Task: estimate the HSE06 hybrid DFT result for orthorhombic Pb₂InNbO₆ (lead indium niobate) (Amm2) (-1% (100) biaxial strain).
Answer: theoretical electronic band gap 4.02 eV

Task: estimate the DFT (PBE) result for Ti2NbN3 (P-3m1) (+1.5% uniaxial strain along [0001]).
Answer: mean density of states in a window of roughly ±0.2 eV centred on E_F 0.453 states/eV per atom, total energy per atom referenced to zero strain 2.275 meV atom⁻¹ and tension-positive uniaxial stress 5.050 GPa